Computed values

Q: What does r2SCAN + transition-state theory with a kT/h prefactor give for a Si dangling bond (three Si back bonds) near the interface of HfO₂/SiO₂/Si(001) (0.4 Å into the Si from interface 1, the upper (001) face of Si against SiO2, total charge +1, reaction: Si-H + H in a bond of the channel → bare Si + H2) (remark: one path at one site in one model; the same calculation in HSE06 missed its lab check)?
A: The log10 kf (kf in s⁻¹, ZPE-corrected) at 125 °C is 2.8, the log10 kf (kf in s⁻¹, ZPE-corrected) at 400 °C is 7.2, the log10(k_rev/s⁻¹) with zero-point energy correction at 125 °C is 6.1 and the log10(k_rev/s⁻¹) with zero-point energy correction at 400 °C is 9.1.

Q: What does HSE06 + transition-state theory with a kT/h prefactor give for a regular Si-Si bond near the interface of Si4O5N2 on Si(001) (1.0 Å into the Si from interface 1, total charge 0, reaction: Si-Si + H2 → Si-H + H-Si) (remark: one path at one site in one model; not checked against measurements)?
A: The log10 kf (kf in s⁻¹, ZPE-corrected) at 125 °C is -15.2, the log10 kf (kf in s⁻¹, ZPE-corrected) at 400 °C is -3.5, the log10(k_rev/s⁻¹) with zero-point energy correction at 125 °C is -7.8 and the log10(k_rev/s⁻¹) with zero-point energy correction at 400 °C is 0.9.

Q: What does HISS + transition-state theory with a kT/h prefactor give for a Si dangling bond (backed by two Si and one Ge, a model of the Pb1 centre) near the interface of SiO₂ on fully strained Si₀.₇₅Ge₀.₂₅(001) (a∥ = a_Si) (1.0 Å into the Si0.75Ge0.25 from interface 1, total charge +1, reaction: Si-H + H on an anion → bare Si + H2) (remark: one path at one site in one model; the H2 is bound to the site; the reactants have a lower arrangement; the same calculation in HSE06 missed its lab check)?
A: The log10 kf (kf in s⁻¹, ZPE-corrected) at 125 °C is 9.6 and the log10 kf (kf in s⁻¹, ZPE-corrected) at 400 °C is 11.2.

Q: What does RPBE + transition-state theory with a kT/h prefactor give for a regular Zn–O bond near the a-SiO₂/a-InGaZnO₄ interface (model 2) (0.1 Å into the amorphous SiO2 from interface 1, total charge 0, reaction: Zn-O + H2 → Zn-H + H-O) (remark: one path at one site in one model; may include a change elsewhere in the stack; not checked against measurements)?
A: The log10 kf (kf in s⁻¹, ZPE-corrected) at 125 °C is -4.5, the log10 kf (kf in s⁻¹, ZPE-corrected) at 400 °C is 2.9, the log10(k_rev/s⁻¹) with zero-point energy correction at 125 °C is -2.8 and the log10(k_rev/s⁻¹) with zero-point energy correction at 400 °C is 3.8.

Q: What does RPBE + transition-state theory with a kT/h prefactor give for an O vacancy near the interface of nitrided SiO2 on the polar faces of 4H-SiC (0.4 Å into the amorphous SiO2 from interface 1, the Si face, (0001), of 4H-SiC against nitrided SiO2, total charge 0, reaction: Si-Si + H2 → Si-H + H-Si) (remark: one path at one site in one model; may include a change elsewhere in the stack; not checked against measurements)?
A: The log10 kf (kf in s⁻¹, ZPE-corrected) at 125 °C is -13.3, the log10 kf (kf in s⁻¹, ZPE-corrected) at 400 °C is -2.3, the log10(k_rev/s⁻¹) with zero-point energy correction at 125 °C is -10.3 and the log10(k_rev/s⁻¹) with zero-point energy correction at 400 °C is -0.6.

Task: estimate the r2SCAN + transition-state theory with a kT/h prefactor result for a regular Si-Si bond near the interface of nitrided SiO2 on Si(001) (1.2 Å into the Si from interface 1, total charge 0, reaction: Si-Si + H2O → Si-OH + H-Si) (remark: one path at one site in one model; not checked against measurements).
Answer: log10 kf (kf in s⁻¹, ZPE-corrected) at 125 °C -10.4, log10 kf (kf in s⁻¹, ZPE-corrected) at 400 °C -0.7, log10(k_rev/s⁻¹) with zero-point energy correction at 125 °C -4.6 and log10(k_rev/s⁻¹) with zero-point energy correction at 400 °C 2.8

Task: estimate the HISS + transition-state theory with a kT/h prefactor result for a regular Al–O bond near the amorphous Al₂O₃/bixbyite In₂O₃(001) heterojunction (2.8 Å into the amorphous Al2O3 from interface 1, total charge 0, reaction: Al-O + H2 → Al-H + H-O) (remark: one path at one site in one model; the bonds that change differ from those named; not checked against measurements).
Answer: log10 kf (kf in s⁻¹, ZPE-corrected) at 125 °C 1.4, log10 kf (kf in s⁻¹, ZPE-corrected) at 400 °C 6.3, log10(k_rev/s⁻¹) with zero-point energy correction at 125 °C 4.2 and log10(k_rev/s⁻¹) with zero-point energy correction at 400 °C 8.0

Task: estimate the HISS + transition-state theory with a kT/h prefactor result for a Ge dangling bond (backed by two Si and one Ge) near the interface of SiO2 on relaxed Si0.25Ge0.75(001) (1.4 Å into the Si0.25Ge0.75 from interface 1, total charge 0, reaction: Ge• + H2O → Ge-OH + H) (remark: one path at one site in one model; the released atom ends up bonded, not free; not checked against measurements).
Answer: log10 kf (kf in s⁻¹, ZPE-corrected) at 125 °C -5.7, log10 kf (kf in s⁻¹, ZPE-corrected) at 400 °C 2.1, log10(k_rev/s⁻¹) with zero-point energy correction at 125 °C 0.1 and log10(k_rev/s⁻¹) with zero-point energy correction at 400 °C 5.6

Task: estimate the HISS + transition-state theory with a kT/h prefactor result for an As dangling bond (backed by one As, one Ga and one In) near the interface of Al2O3 on As-terminated In0.5Ga0.5As(001) (1.4 Å into the In0.5Ga0.5As from interface 2, the lower As-terminated (001) face of In0.5Ga0.5As against Al2O3, total charge 0, reaction: among the atoms of As• + HCl, a step that breaks As-H and forms As-H) (remark: one path at one site in one model; a more direct path may be much lower; the dangling bond's spin starts on another atom; not checked against measurements).
Answer: log10 kf (kf in s⁻¹, ZPE-corrected) at 125 °C -7.9, log10 kf (kf in s⁻¹, ZPE-corrected) at 400 °C 0.9, log10(k_rev/s⁻¹) with zero-point energy correction at 125 °C -8.2 and log10(k_rev/s⁻¹) with zero-point energy correction at 400 °C 0.6

Task: estimate the RPBE + transition-state theory with a kT/h prefactor result for a near-interface Ga dangling bond backed by three N, SiO₂ on the polar faces of GaN (0.7 Å into the GaN from interface 1, the Ga face, (0001), of GaN against SiO2, total charge 0, reaction: among the atoms of Ga• + HF, a step that breaks N-Ga, Ga-F and O-H and forms Ga-H, Ga-F and Ga-O) (remark: one path at one site in one model; a more direct path may be much lower; more than one step, with one saddle converged; not checked against measurements).
Answer: log10 kf (kf in s⁻¹, ZPE-corrected) at 125 °C -9.0, log10 kf (kf in s⁻¹, ZPE-corrected) at 400 °C 0.2, log10(k_rev/s⁻¹) with zero-point energy correction at 125 °C 7.7 and log10(k_rev/s⁻¹) with zero-point energy correction at 400 °C 10.1

Task: estimate the r2SCAN+rVV10 + transition-state theory with a kT/h prefactor result for a near-interface Ga dangling bond backed by three N, SiO₂ on the polar faces of Al₀.₂₅Ga₀.₇₅N (0.6 Å into the Al0.25Ga0.75N from interface 1, the metal face, (0001), of Al0.25Ga0.75N against SiO2, total charge 0, reaction: Ga• + H2O → Ga-OH + H) (remark: one path at one site in one model; the released atom ends up bonded, not free; may include a change elsewhere in the stack; the reactants have a lower arrangement; not checked against measurements).
Answer: log10 kf (kf in s⁻¹, ZPE-corrected) at 125 °C -4.1 and log10 kf (kf in s⁻¹, ZPE-corrected) at 400 °C 3.1

Task: estimate the r2SCAN + transition-state theory with a kT/h prefactor result for an O vacancy near the interface of GeO2 on Ge(001) (0.6 Å into the amorphous GeO2 from interface 1, total charge 0, reaction: Ge-Ge + HF → Ge-F + H-Ge) (remark: one path at one site in one model; the bonds that change differ from those named; may include a change elsewhere in the stack; not checked against measurements).
Answer: log10 kf (kf in s⁻¹, ZPE-corrected) at 125 °C 1.5 and log10 kf (kf in s⁻¹, ZPE-corrected) at 400 °C 6.4

Q: What does HSE06 + transition-state theory with a kT/h prefactor give for a Si dangling bond (backed by three Si, a centre of the Pb family) near the interface of Si₂N₂O/Si(001) interface (0.8 Å into the Si from interface 1, total charge -1, reaction: Si-H + H in a bond of the channel → bare Si + H2) (remark: one path at one site in one model; the bonds that change differ from those named; this method missed its lab check)?
A: The log10 kf (kf in s⁻¹, ZPE-corrected) at 125 °C is 0.4, the log10 kf (kf in s⁻¹, ZPE-corrected) at 400 °C is 5.7, the log10(k_rev/s⁻¹) with zero-point energy correction at 125 °C is 10.1 and the log10(k_rev/s⁻¹) with zero-point energy correction at 400 °C is 11.5.

Task: estimate the RPBE + transition-state theory with a kT/h prefactor result for intact In–O bond near the amorphous HfO₂/amorphous InGaZn₄O₇ interface (0.7 Å into the amorphous InGaZn4O7 from interface 2, total charge 0, reaction: among the atoms of In-O + HF, a step that breaks Ga-F, Zn-O, Zn-O, Zn-O, O-Hf, Hf-O, Hf-O and O-H and forms Zn-F, Zn-O, Zn-O, O-Hf, O-Hf, Hf-O, Hf-O and O-H) (remark: one path at one site in one model; a more direct path may be much lower; an end point may not be fully relaxed; may include a change elsewhere in the stack; more than one step, with one saddle converged; not checked against measurements).
Answer: log10 kf (kf in s⁻¹, ZPE-corrected) at 125 °C -0.5, log10 kf (kf in s⁻¹, ZPE-corrected) at 400 °C 5.2, log10(k_rev/s⁻¹) with zero-point energy correction at 125 °C 3.5 and log10(k_rev/s⁻¹) with zero-point energy correction at 400 °C 7.6

Task: estimate the RPBE + transition-state theory with a kT/h prefactor result for a threefold-coordinated Ga with a dangling bond, bonded to two As and one O, near the interface of Al₂O₃ on the Ga-terminated GaAs(001) surface (0.8 Å into the GaAs from interface 1, the upper cation-terminated (001) face of GaAs against Al2O3, total charge 0, reaction: Ga• + H2 → Ga-H + H) (remark: one path at one site in one model; the released atom ends up bonded, not free; the H2 is bound to the site; not checked against measurements).
Answer: log10 kf (kf in s⁻¹, ZPE-corrected) at 125 °C 5.8, log10 kf (kf in s⁻¹, ZPE-corrected) at 400 °C 9.0, log10(k_rev/s⁻¹) with zero-point energy correction at 125 °C 6.5 and log10(k_rev/s⁻¹) with zero-point energy correction at 400 °C 9.3

Q: What does HISS + transition-state theory with a kT/h prefactor give for an O vacancy near the interface of monoclinic HfO2(001) on amorphous SiO2 (0.2 Å into the monoclinic HfO2 from interface 1, total charge 0, reaction: the O vacancy + H2 → 2 H on its cations) (remark: one path at one site in one model; not checked against measurements)?
A: The log10 kf (kf in s⁻¹, ZPE-corrected) at 125 °C is 1.5, the log10 kf (kf in s⁻¹, ZPE-corrected) at 400 °C is 6.4, the log10(k_rev/s⁻¹) with zero-point energy correction at 125 °C is -10.9 and the log10(k_rev/s⁻¹) with zero-point energy correction at 400 °C is -0.9.

Q: What does HISS + transition-state theory with a kT/h prefactor give for oxygen vacancy (V_O) close to the interface between amorphous Al₂O₃ and amorphous InGaZn₄O₇ (0.2 Å into the amorphous InGaZn4O7 from interface 2, total charge +2, reaction: H in the O vacancy + H on a nearby anion → the vacancy + H2) (remark: one path at one site in one model; not checked against measurements)?
A: The log10 kf (kf in s⁻¹, ZPE-corrected) at 125 °C is 2.8, the log10 kf (kf in s⁻¹, ZPE-corrected) at 400 °C is 7.2, the log10(k_rev/s⁻¹) with zero-point energy correction at 125 °C is 1.0 and the log10(k_rev/s⁻¹) with zero-point energy correction at 400 °C is 6.1.

Task: estimate the r2SCAN + transition-state theory with a kT/h prefactor result for unsaturated Si bond on an Si atom bonded to one Ge, one O and one Si near the interface of HfO₂/SiO₂ on Si₀.₇₅Ge₀.₂₅(001) with the in-plane lattice constant of Si (0.6 Å into the Si0.75Ge0.25 from interface 1, the upper (001) face of Si0.75Ge0.25 against SiO2, total charge 0, reaction: Si-H + HF → Si-F + H2) (remark: one path at one site in one model; not checked against measurements).
Answer: log10 kf (kf in s⁻¹, ZPE-corrected) at 125 °C 4.5, log10 kf (kf in s⁻¹, ZPE-corrected) at 400 °C 8.1, log10(k_rev/s⁻¹) with zero-point energy correction at 125 °C -18.0 and log10(k_rev/s⁻¹) with zero-point energy correction at 400 °C -5.1

Q: What does HSE06 + transition-state theory with a kT/h prefactor give for a Si dangling bond (backed by two N and one O) near the interface of SiO2 on Si3N4 (0.7 Å into the amorphous Si3N4 from interface 2, total charge 0, reaction: Si-H → bare Si + H on a nearby anion) (remark: one path at one site in one model; more than one step, with one saddle converged; not checked against measurements)?
A: The log10 kf (kf in s⁻¹, ZPE-corrected) at 125 °C is -17.1, the log10 kf (kf in s⁻¹, ZPE-corrected) at 400 °C is -4.6, the log10(k_rev/s⁻¹) with zero-point energy correction at 125 °C is -8.2 and the log10(k_rev/s⁻¹) with zero-point energy correction at 400 °C is 0.6.

Q: What does RPBE + transition-state theory with a kT/h prefactor give for oxygen vacancy (V_O) close to the interface between amorphous Al₂O₃ and amorphous InGaZnO₄ (1.6 Å into the amorphous InGaZnO4 from interface 2, total charge 0, reaction: the O vacancy + H2 → 2 H on its cations) (remark: one path at one site in one model; not checked against measurements)?
A: The log10 kf (kf in s⁻¹, ZPE-corrected) at 125 °C is -1.4, the log10 kf (kf in s⁻¹, ZPE-corrected) at 400 °C is 4.7, the log10(k_rev/s⁻¹) with zero-point energy correction at 125 °C is 2.2 and the log10(k_rev/s⁻¹) with zero-point energy correction at 400 °C is 6.8.

Q: What does HSE06 + transition-state theory with a kT/h prefactor give for a Si dangling bond (backed by two Si and one Ge, a model of the Pb1 centre) near the interface of SiO₂ on fully strained Si₀.₅Ge₀.₅(001) (a∥ = a_Si) (1.0 Å into the Si0.5Ge0.5 from interface 1, total charge 0, reaction: Si-H → bare Si + H in a nearby bond) (remark: one path at one site in one model; this method missed its lab check)?
A: The log10 kf (kf in s⁻¹, ZPE-corrected) at 125 °C is -19.8, the log10 kf (kf in s⁻¹, ZPE-corrected) at 400 °C is -6.2, the log10(k_rev/s⁻¹) with zero-point energy correction at 125 °C is 5.2 and the log10(k_rev/s⁻¹) with zero-point energy correction at 400 °C is 8.6.

Task: estimate the r2SCAN+rVV10 + transition-state theory with a kT/h prefactor result for oxygen vacancy (V_O) close to the interface between amorphous Al₂O₃ and amorphous SiO₂ (0.6 Å into the amorphous Al2O3 from interface 1, total charge 0, reaction: the O vacancy + H2 → 2 H on its cations) (remark: one path at one site in one model; not checked against measurements).
Answer: log10 kf (kf in s⁻¹, ZPE-corrected) at 125 °C 4.9, log10 kf (kf in s⁻¹, ZPE-corrected) at 400 °C 8.4, log10(k_rev/s⁻¹) with zero-point energy correction at 125 °C -8.7 and log10(k_rev/s⁻¹) with zero-point energy correction at 400 °C 0.3

Task: estimate the HISS + transition-state theory with a kT/h prefactor result for an S vacancy near the interface of amorphous Al2O3 on monolayer MoS2 (1.5 Å into the monolayer MoS2 from interface 1, total charge +1, reaction: H in the S vacancy → the vacancy + H on a nearby anion) (remark: one path at one site in one model; an end point may not be fully relaxed; not checked against measurements).
Answer: log10 kf (kf in s⁻¹, ZPE-corrected) at 125 °C -11.0 and log10 kf (kf in s⁻¹, ZPE-corrected) at 400 °C -1.0

Task: estimate the HSE06 + transition-state theory with a kT/h prefactor result for oxygen vacancy (V_O) close to the interface between amorphous HfO₂ and amorphous In₂O₃ (6.5 Å into the amorphous In2O3 from interface 1, total charge +1, reaction: H in the O vacancy → the vacancy + H on a nearby anion) (remark: one path at one site in one model; not checked against measurements).
Answer: log10 kf (kf in s⁻¹, ZPE-corrected) at 125 °C -9.5, log10 kf (kf in s⁻¹, ZPE-corrected) at 400 °C -0.1, log10(k_rev/s⁻¹) with zero-point energy correction at 125 °C -3.0 and log10(k_rev/s⁻¹) with zero-point energy correction at 400 °C 3.8